r²SCAN run on HgPd (space group No. 194), (202̄1) facet finished: work function = 4.59 eV